Computed values

With ωB97M-V//ωB97X-D3(BJ), we obtain for the gas-phase reaction AlH(CH3)2 + H2O2 → AlH(CH3)(OOH) + CH4 a reaction enthalpy at 298 K of -155.8 kJ/mol, a Gibbs energy of reaction at 100 °C and 1 bar of -142.0 kJ/mol, a Gibbs energy of reaction at 200 °C and 1 bar of -138.6 kJ/mol, a Gibbs energy of reaction at 300 °C and 1 bar of -135.2 kJ/mol and a Gibbs energy of reaction at 400 °C and 1 bar of -131.8 kJ/mol.
Calculations on the gas-phase ligand exchange Al(CH3CH(CH3)O)(CH3)2 + GeH4 → AlH(CH3)2 + GeH3OCH(CH3)2 with r²SCAN-D4//ωB97X-D3(BJ) (remark: not checked against measurements) yield a reaction enthalpy at 298 K of 125.2 kJ/mol.
Calculations on the gas-phase reaction PtF6 + H2O2 → Pt(OOH)F5 + HF with CCSD(T)//ωB97X-D3(BJ) (remark: the same calculation in ωB97M-V missed its lab check on transition metals' reaction enthalpies; a species has a lower, rearranged form; strong spin-orbit coupling is left out) yield a reaction enthalpy at 298 K of -181.6 kJ/mol.
With PW6B95-D3(BJ)//ωB97X-D3(BJ), we obtain for the gas-phase silylation reaction ZnCl2 + Si2Cl6 → Zn(SiCl3)Cl + SiCl4 (remark: not checked against measurements) a reaction enthalpy at 298 K of -1.4 kJ/mol.
Calculations on the metathesis reaction Ni(CH2CHCH2)2 + GeH4 → NiH(CH2CHCH2) + GeH3CH2CHCH2 in the gas phase with PW6B95-D3(BJ)//ωB97X-D3(BJ) (remark: not checked against measurements) yield a reaction enthalpy at 298 K of 154.2 kJ/mol.
With CCSD(T)//ωB97X-D3(BJ), we obtain for the Ga(CH2)(CH3)2 + OH abstraction channel of the gas-phase O + Ga(CH3)3 reaction a reaction enthalpy at 298 K of -11.4 kJ/mol.
Calculations on the metathesis reaction Si(OCH3)4 + GeH4 → SiH(OCH3)3 + GeH3OCH3 in the gas phase with r²SCAN-D4//ωB97X-D3(BJ) (remark: not checked against measurements) yield a reaction enthalpy at 298 K of 102.8 kJ/mol.
With r²SCAN-D4//ωB97X-D3(BJ), we obtain for the gas-phase protolysis Pt(MeCp)(CH3)I2 + HI → Pt(MeCp)I3 + CH4 (remark: the same calculation in ωB97M-V missed its lab check on transition metals' reaction enthalpies) a reaction enthalpy at 298 K of -81.8 kJ/mol.
With CCSD(T)//ωB97X-D3(BJ), we obtain for Ti(CH3)Cl3 + SiH3N(CH3)2 → Ti(N(CH3)2)Cl3 + SiH3CH3 (ligand exchange, gas phase) (remark: not checked against measurements) a reaction enthalpy at 298 K of -85.6 kJ/mol.
Calculations on the metathesis reaction Ga(C2H5)3 + SiCl(CH3)3 → Ga(C2H5)2Cl + Si(CH2CH3)(CH3)3 in the gas phase with ωB97M-V//ωB97X-D3(BJ) (remark: not checked against measurements) yield a reaction enthalpy at 298 K of -43.4 kJ/mol, a Gibbs energy of reaction at 100 °C and 1 bar of -46.0 kJ/mol, a Gibbs energy of reaction at 200 °C and 1 bar of -46.8 kJ/mol, a Gibbs energy of reaction at 300 °C and 1 bar of -47.7 kJ/mol and a Gibbs energy of reaction at 400 °C and 1 bar of -48.6 kJ/mol.
Calculations on the gas-phase reaction In(CH3)3 + H2O2 → In(CH3)2(OOH) + CH4 with PW6B95-D3(BJ)//ωB97X-D3(BJ) yield a reaction enthalpy at 298 K of -85.5 kJ/mol.
Calculations on the gas-phase reaction ZrF3I + HI → ZrF2I2 + HF with PW6B95-D3(BJ)//ωB97X-D3(BJ) (remark: the same calculation in ωB97M-V missed its lab check on transition metals' reaction enthalpies) yield a reaction enthalpy at 298 K of 33.7 kJ/mol.
Calculations on the gas-phase reaction ReF6 + CH3OH → Re(CH3O)F5 + HF with PW6B95-D3(BJ)//ωB97X-D3(BJ) (remark: the same calculation in ωB97M-V missed its lab check on transition metals' reaction enthalpies; strong spin-orbit coupling is left out) yield a reaction enthalpy at 298 K of -51.3 kJ/mol.
With r²SCAN-D4//ωB97X-D3(BJ), we obtain for the gas-phase oxidative addition TaHCp2 + HF → TaH2Cp2F (remark: the same calculation in ωB97M-V missed its lab check on transition metals' reaction enthalpies; strong spin-orbit coupling is left out) a reaction enthalpy at 298 K of -189.7 kJ/mol.
Calculations on the gas-phase protolysis MoF6 + HBr → MoBrF5 + HF with ωB97M-V//ωB97X-D3(BJ) (remark: this method missed its lab check on transition metals' reaction enthalpies) yield a reaction enthalpy at 298 K of 39.0 kJ/mol, a Gibbs energy of reaction at 100 °C and 1 bar of 35.0 kJ/mol, a Gibbs energy of reaction at 200 °C and 1 bar of 34.0 kJ/mol, a Gibbs energy of reaction at 300 °C and 1 bar of 33.0 kJ/mol and a Gibbs energy of reaction at 400 °C and 1 bar of 32.0 kJ/mol.
With ωB97M-V//ωB97X-D3(BJ), we obtain for Co(acac)2 + SiCl4 → Co(acac)Cl + SiCl3OC(CH3)(CHC(CH3)(O)) (gas phase) (acac: acetylacetonate) (remark: not checked against measurements) a reaction enthalpy at 298 K of 52.9 kJ/mol, a Gibbs energy of reaction at 100 °C and 1 bar of 43.1 kJ/mol, a Gibbs energy of reaction at 200 °C and 1 bar of 40.7 kJ/mol, a Gibbs energy of reaction at 300 °C and 1 bar of 38.4 kJ/mol and a Gibbs energy of reaction at 400 °C and 1 bar of 36.1 kJ/mol.
With r²SCAN-D4//ωB97X-D3(BJ), we obtain for the gas-phase abstraction Ta(CH3)3Cl2 + CH3 → Ta(CH3)3Cl + CH3Cl (remark: the same calculation in ωB97M-V missed its lab check on transition metals' reaction enthalpies; strong spin-orbit coupling is left out) a reaction enthalpy at 298 K of 95.2 kJ/mol.
With ωB97M-V//ωB97X-D3(BJ), we obtain for V(N(CH3)2)4 + OH → V(CH3NCH2)(N(CH3)2)3 + H2O (gas-phase abstraction) (remark: this method missed its lab check on transition metals' reaction enthalpies; a ground state's spin is unsure) a reaction enthalpy at 298 K of -167.6 kJ/mol, a Gibbs energy of reaction at 100 °C and 1 bar of -180.0 kJ/mol, a Gibbs energy of reaction at 200 °C and 1 bar of -182.9 kJ/mol, a Gibbs energy of reaction at 300 °C and 1 bar of -185.7 kJ/mol and a Gibbs energy of reaction at 400 °C and 1 bar of -188.3 kJ/mol.
With r²SCAN-D4//ωB97X-D3(BJ), we obtain for the gas-phase abstraction Cu(P(CH3)3)Cp + OH → Cu(P(CH2)(CH3)2)Cp + H2O (remark: the same calculation in ωB97M-V missed its lab check on transition metals' reaction enthalpies) a reaction enthalpy at 298 K of -82.7 kJ/mol.
Calculations on the gas-phase ligand exchange Ir(CH2CHCHCH2)Cp + AlCl3 → Ir(CH2CHCHCH2)Cl + AlCpCl2 with PBE0-D3(BJ)//ωB97X-D3(BJ) (remark: not checked against measurements) yield a reaction enthalpy at 298 K of 152.9 kJ/mol.
With PW6B95-D3(BJ)//ωB97X-D3(BJ), we obtain for the gas-phase abstraction Rh(acac)3 + CH3 → Rh(CH3C(O)CHC(CH2)O)(acac)2 + CH4 (acac: acetylacetonate) (remark: the same calculation in ωB97M-V missed its lab check on transition metals' reaction enthalpies) a reaction enthalpy at 298 K of -50.2 kJ/mol.
Calculations on the gas-phase reaction SiHI2CH3 + HI → SiHI3 + CH4 with ωB97M-V//ωB97X-D3(BJ) yield a reaction enthalpy at 298 K of -60.7 kJ/mol, a Gibbs energy of reaction at 100 °C and 1 bar of -53.7 kJ/mol, a Gibbs energy of reaction at 200 °C and 1 bar of -51.2 kJ/mol, a Gibbs energy of reaction at 300 °C and 1 bar of -48.4 kJ/mol and a Gibbs energy of reaction at 400 °C and 1 bar of -45.4 kJ/mol.
With ωB97M-V//ωB97X-D3(BJ), we obtain for the metathesis reaction MoI4 + Zn(C2H5)2 → Mo(C2H5)I3 + Zn(C2H5)I in the gas phase (remark: not checked against measurements) a reaction enthalpy at 298 K of -74.0 kJ/mol, a Gibbs energy of reaction at 100 °C and 1 bar of -78.1 kJ/mol, a Gibbs energy of reaction at 200 °C and 1 bar of -79.9 kJ/mol, a Gibbs energy of reaction at 300 °C and 1 bar of -81.9 kJ/mol and a Gibbs energy of reaction at 400 °C and 1 bar of -84.0 kJ/mol.
Calculations on the gas-phase Ru(cod)(CO)2 + SiH2Cl2 oxidative addition yielding RuH(SiHCl2)(cod)(CO)2 (cod: 1,5-cyclooctadiene) with r²SCAN-D4//ωB97X-D3(BJ) (remark: the same calculation in ωB97M-V missed its lab check on transition metals' reaction enthalpies) yield a reaction enthalpy at 298 K of -141.3 kJ/mol.